Computed values

Calculations on substitutional nitrogen complexed with substitutional antimony in silicon (charge 0, C3v symmetry, local vibrational mode: the only one, 2-fold degenerate) with RPBE at r2SCAN's lattice yield an ω$_{harm}$ (64-site cell, 1 k-point) of 669 cm⁻¹.
Calculations on hafnium-site tin complexed with an interstitial hydrogen atom in baddeleyite-type hafnia (charge -1, C1 symmetry, local vibrational mode: the 3rd highest of 3) with RPBE at r2SCAN's lattice yield a ν$_{harm}$ of 944 cm⁻¹.
With GGA-PBEsol, we obtain for the band of the O-H stretch of OH bonded to Hf (the lower in wavenumber of 2 such; one mode per cell) at the reacting site after the step Hf-O-H* + SiCl4 → Hf-O-SiCl3* + HCl (earlier: HfCl4 binds at O-H and loses Cl as HCl, then H2O replaces the grafted group's Cl with OH, releasing HCl (three times)) on SiO$_2$(101) (α-cristobalite, 4.9 single silanols/nm²) (in-plane cell area of 1.6 nm²) (remark: such values missed their lab check in r2SCAN+rVV10; the product may have lower forms) a ν̃_harm of 3710 cm⁻¹.
Calculations on silicon-site scandium complexed with interstitial carbon in 4H-silicon carbide (4H polytype, charge -2, Cs symmetry, local vibrational mode: the 2nd highest of 3, mainly a stretch of Si-C) with r²SCAN yield a ν$_{harm}$ of 1045 cm⁻¹, an ω$_{harm}$ (¹²C → ¹³C at the defect's C) of 1029 cm⁻¹ and an ω$_{harm}$ (¹²C → ¹³C at one C 1.38 Å from defect C) of 1029 cm⁻¹.
Calculations on the band of the Mo-Cl stretch of Cl bonded to Mo (mixed with the skeletal bend at Mo bonded to Cl, Ge and two O; one mode per cell) at the reacting site after the step Ge-H* + MoO2Cl2 → Ge-MoO2Cl* + HCl on H–Ge(100)(2×1) with one Ge–H bond per dimer atom (in-plane cell area of 1.3 nm²) with rev-vdW-DF2 (remark: the product may have lower forms) yield a ν̃_harm of 412 cm⁻¹.
Calculations on the band of the O-H stretch of OH bonded to two Al (the lower in wavenumber of 2 such; 3 modes per cell) at the reacting site before the step O-H* + MoF6 → O-MoF5* + HF on hydroxylated α-Al$_2$O$_3$(0001) surface with 15.3 bridging OH groups per nm² (in-plane cell area of 1.4 nm²) with GGA-PBEsol (remark: such values missed their lab check in r2SCAN+rVV10) yield a mean harmonic wavenumber weighted by IR intensity of 3675 cm⁻¹.
With PBEsol at r2SCAN's lattice, we obtain for interstitial H next to interstitial H in Cu2O in Pn-3m (charge 0, C1 symmetry, local vibrational mode: the 2nd highest of 6 found about its light atoms, mainly a stretch of Cu-H) (remark: the structure may be metastable in r2SCAN; the defect has a further local mode, which wasn't calculated; rough, as the stretch pulls hard on its neighbours) a ν$_{harm}$ of 1476 cm⁻¹.
Calculations on P on Si's site next to a vacancy of Si in beta-Si3N4 in P63/m (charge -3, Cs symmetry, local vibrational mode: the highest of 3 found about its light atoms, mainly a stretch of N-P) with PBEsol at r2SCAN's lattice (remark: further local modes may be missing) yield a ν$_{harm}$ of 1424 cm⁻¹.